{"formula": "V2MnRu2Ir", "sg": "No. 139", "xc": "r2SCAN", "remark": "not the ground state", "ΔEf [eV atom⁻¹]": -0.39}
{"formula": "CdB2O4", "sg": "Cccm", "case": "+0.8% uniaxial strain along [100]", "xc": "PBEsol", "volume per atom [Å³/atom]": 9.4}
{"formula": "KLiZnTe2", "sg": "No. 119", "xc": "SOGGA", "ΔEf [eV atom⁻¹]": -0.78}
{"formula": "tetragonal lead titanate", "sg": "No. 99", "case": "-3.6% uniaxial deformation along [100]", "measured": "unstrained PbTiO3 (P4mm): density = 7.9 g/cm³ (single crystal)", "xc": "r2SCAN", "crystal density [g/cm³]": 7.551, "mean nearest-neighbor separation [Å]": 1.982, "smallest first-neighbour distance of lead [Å]": 2.474, "maximum distance from Pb to its first-shell neighbors [Å]": 2.795, "average lateral strain [%]": 3.043}
{"formula": "Mg4PdAg2", "sg": "R-3m", "xc": "PBEsol", "frequency of the lowest Γ-point optical mode (negative values denote imaginary frequencies) [1/cm]": 71.28, "ab-plane electron-phonon resistivity at room temperature [uOhm cm]": 6.061, "phonon contribution to the c-axis resistivity at room temperature [uOhm cm]": 8.949, "electron-phonon mass enhancement parameter λ": 0.241, "mean free path of electrons at room temperature [nm]": 18.43}
{"formula": "NbRuO4", "sg": "Cmmm", "xc": "PBEsol+DMFT", "largest screened d-shell local moment in the paramagnetic phase [μB]": 0.862, "largest instantaneous d-shell magnetic moment [μB]": 1.395}
{"formula": "TaMo3", "sg": "No. 71", "xc": "BEEF-vdW", "computed energy band gap [eV]": 0.00}
{"formula": "Sn2GeSi7", "sg": "Imm2", "xc": "SCAN+rVV10", "computed energy band gap [eV]": 0.29}
{"formula": "InAlP2", "sg": "I-42d", "case": "-1.5% biaxial strain in the (001) plane", "measured": "Al0.5In0.5P (alloy, F-43m): smallest direct gap = 2.61 eV (film, 6e+17 carriers per cm³, p-type cladding layer in laser structure, photoreflectance)", "xc": "HISS+SOC", "computed smallest direct gap [eV]": 2.659, "E_strained − E_unstrained [meV per atom]": 4.133, "avg. in-plane stress (+ = tension) [GPa]": -1.988}
{"formula": "GaBP2", "sg": "No. 156", "xc": "HSE06", "ΔEf [eV atom⁻¹]": -0.21}
{"formula": "HfTiFe4", "sg": "No. 216", "xc": "AM05+SOC", "remark": "doubtful", "electronic DOS in a window of about ±0.2 eV centered on the Fermi energy [states/eV per atom]": 0.822, "max. atomic spin moment ms [μB]": 1.901, "maximum absolute local orbital moment [μB]": 0.047}
{"formula": "TiSi5C6", "sg": "No. 156", "xc": "PET-MAD-S 1.6 (machine-learned potential)", "ΔEf [eV atom⁻¹]": -0.30}
{"formula": "AuLi4", "sg": "I4/mmm", "xc": "MS-B86bl", "electronic DOS in a window of about ±0.2 eV centered on the Fermi energy [states/eV per atom]": 0.354}
{"formula": "Na2WO4 (sodium tungstate)", "sg": "No. 227", "xc": "HSE06", "computed energy band gap [eV]": 6.73}
{"formula": "Y2Si2CN6", "sg": "No. 71", "xc": "HSE06", "computed energy band gap [eV]": 1.56}
{"formula": "hexagonal Mn3Ge", "sg": "No. 194", "measured": "ordered moment = 2.4 μB (D0_19, for Mn, 77 K, composition Mn3.4Ge)", "xc": "r²SCAN+rVV10", "electronic DOS in a window of about ±0.2 eV centered on the Fermi energy [states/eV per atom]": 0.726, "spin polarization near EF [%]": -28.16, "max. atomic spin moment ms [μB]": 3.504}
{"formula": "RuCu2Ti", "sg": "No. 216", "xc": "r2SCAN", "crystal density [g/cm³]": 8.688, "mean nearest-neighbor separation [Å]": 2.578, "a-axis lattice constant [Å]": 5.954, "mean Ti-site bond distance (CN = 8) [Å]": 2.578}
{"formula": "K4IClBr2", "sg": "No. 82", "xc": "evGW0@r²SCAN", "computed energy band gap [eV]": 7.15}
{"formula": "SrAl2P2", "sg": "R-3m", "xc": "PBEsol", "ΔEf [eV atom⁻¹]": -0.72}
{"formula": "V4AgCuC2", "sg": "No. 187", "xc": "HSE06", "remark": "doubtful: it includes the strain energy of another functional's geometry", "ΔEf [eV atom⁻¹]": -0.29}
{"formula": "Al2TeSSe", "sg": "Cc", "case": "on the lattice of Ga2TeSSe", "xc": "PBEsol", "total (electronic + ionic) dielectric constant": 8.1}
{"formula": "SrPbSe2", "sg": "No. 12", "case": "at the lattice parameters of SrSnSe2", "xc": "HSE06", "mean nearest-neighbor separation [Å]": 3.082, "mean Pb-site bond distance (CN = 6) [Å]": 3.102}
{"formula": "4H-silicon carbide", "case": "(0001) in-plane biaxial strain of -1.2%", "measured": "unstrained SiC (4H, P63mc): band gap = 3.23 eV (300 K)", "xc": "DD-RSH-CAM", "computed energy band gap [eV]": 3.29}
{"formula": "Mg2ZrO4", "sg": "No. 12", "xc": "RS-DDH", "computed energy band gap [eV]": 6.63}